{"formula": "La2Te2BrCl", "sg": "Pmc21", "case": "1/1 SL", "xc": "DFT-HSE06", "calculated energy band gap [eV]": 1.45}